First-principles data

According to r²SCAN, vacancy-mediated chromium diffusion in RhAl (space group Pm3̄m) (on Rh's site, paired with a vacancy of Rh) has a Bader charge on Cr at the saddle point of 0.05 e, a m_Cr at the TS of 2.89 Bohr magnetons, a V_rel (saddle point) of 4.1 Å^3, a shortest Cr–Al separation in the transition-state geometry of 2.51 Å and a shortest Cr–Rh separation in the transition-state geometry of 2.89 Å.